First-principles data

When ordered CrGaSe₀.₅S₂.₅ (Cm) (spin-unpolarized) is calculated with rev-vdW-DF2, the energy referenced to the state obtained from a ferromagnetic (FM) initial guess is 843.3 meV per Cr atom. When NbWFe₂Co₈ (P4̄m2) is calculated with N12, the density of states N(E) averaged over approximately EF ± 0.4 eV is 1.408 states/eV per atom, the electron spin polarization in an energy window around EF is -49.16 % and the largest on-site spin moment is 2.505 μB. We ran PBEsol+SOC on ordered Cd₀.₅Zn₀.₅Te (P4̄m2) and found that its electron effective mass m* is 0.04 m_e. We ran HSE06 on Au2C2N2SeS (Pm) and found that its calculated lowest direct bandgap is 3.390 eV and its directional harmonic mean hole mass ⟨1/mh*⟩⁻¹ is 0.918 m_e. We ran PBEsol on La₃Ni₄Ga₂ (C2/m) (biaxially strained by +0.8% in the (100) plane) and found that its density of states N(E) averaged over approximately EF ± 0.2 eV is 0.779 states/eV per atom, its elastic strain energy is 0.630 meV per atom and its mean in-plane stress (negative in compression) is 0.817 GPa. When Ti3Nb2V2N7 (R3m) is calculated with PET-MAD-S 1.6 (machine-learned potential), the Voigt–Reuss–Hill shear modulus is 128.2 GPa, the VRH Young's modulus is 332.1 GPa, the elastic constant C11 is 417.9 GPa, the elastic constant C12 is 161.2 GPa, the elastic constant C13 is 221.6 GPa and the elastic constant C33 is 398.5 GPa. When Nb3Mo3GaGe (R3) is calculated with r²SCAN, the density of states N(E) averaged over approximately EF ± 0.2 eV is 0.595 states/eV per atom, the Voigt–Reuss–Hill shear modulus is 107.0 GPa, the VRH Young's modulus is 274.7 GPa, the elastic constant C11 is 350.4 GPa, the elastic constant C12 is 137.5 GPa and the elastic constant C13 is 150.1 GPa. We ran r2SCAN+rVV10 on MnPdSeS₃ (Cm) (+1.6% strain applied along the [010] axis) and found that its first-shell Pd bond distance (max.) is 2.496 Å and its average Poisson strain is -0.880 %. We ran PET-OMAD-S (machine-learned potential) on CaAuAs (P4/nmm) and found that its bulk modulus B0 is 63 GPa. We ran PBEsol+DMFT on Fe₃Co₄Sn₂ (P3̄m1) (fixed Fe₃Co₄Ge₂ cell) and found that its maximum PM-phase persistent d-shell moment is 2.430 μB and its largest instantaneous d-electron local moment is 2.649 μB. When ordered Mg₀.₅Zn₀.₅Te (Pmn2₁) (+1% strain applied along the [100] axis) is calculated with DD-RSH-CAM, the calculated lowest direct bandgap is 2.840 eV. When Au₃Ag₄Co₂In₃ (P3m1) is calculated with r2SCAN+rVV10, the magnetic moment per atom is 0.32 μ_B/atom. When SrBi₂TiO₆ (R3) (at 12 GPa) is calculated with HSE06, the cell parameter a is 5.799 Å, the cell parameter along the c axis is 13.64 Å, the density is 8.146 g/cc, the average nearest-neighbour interatomic distance is 2.044 Å, the shortest Bi nearest-neighbour distance is 2.189 Å and the first-shell Bi bond distance (max.) is 2.417 Å. We ran HSE06+D3 on carbon dioxide phase I (at 1.5 GPa) and found that its cell parameter a is 5.435 Å, its density is 1.821 g/cc, its average nearest-neighbour interatomic distance is 1.162 Å, its shortest C nearest-neighbour distance is 1.162 Å, its first-shell C bond distance (max.) is 1.162 Å and its ΔV/V0 is -12.28 %. In the lab, CO2 (cubic, CO2 type, Pa-3) at ambient pressure shows a = 5.575 Å (83 K). In the lab, CO2 (cubic, Pa-3) at ambient pressure shows a density of 1.56 g/cm³ (194 K). When TaCo (Immm) is calculated with PBEsol, the polycrystalline transverse sound velocity is 2.344 km s⁻¹ and the Debye temperature (elastic) is 325.9 K. We ran EAM (force field) on CuAl₈ (I4/mmm) (biaxially strained by +2% in the (001) plane) and found that its elastic strain energy is 2.845 meV per atom and its mean in-plane stress (negative in compression) is 1.448 GPa. We ran r²SCAN on NiAu₃InBi (P3m1) and found that its density of states N(E) averaged over approximately EF ± 0.2 eV is 0.365 states/eV per atom. We ran PBEsol on sodium tetraselenophosphate (Na₃PSe₄) (Pmn2₁) and found that its directional harmonic mean hole mass ⟨1/mh*⟩⁻¹ is 1.792 m_e. When MgAg₂SnTe₄ (Ama2) is calculated with HSE06, the total energy with respect to the I4̄-ordered phase is 7.538 meV per atom. When Ir₃Fe (Cmcm) (biaxially strained by +2% in the (001) plane) is calculated with r²SCAN, the magnetic moment per atom is 0.00 μ_B/atom. We ran HLE17 on Ag₃NO₃Se (R3c) and found that its directional harmonic mean hole mass ⟨1/mh*⟩⁻¹ is 1.690 m_e. We ran PBEsol on Sc₅Hf₃N₈ (R3̄m) and found that its average volume per atom is 11.2 Å3/atom. We ran WC on Fe₃Zn (Immm) (remark: doubtful: it includes the strain energy of another functional's geometry) and found that its E − E(Fm3̄m) is -22.67 meV per atom. We ran r²SCAN on Sr₂YInTe₄ (P2/m) and found that its heat of formation is -1.54 eV atom⁻¹.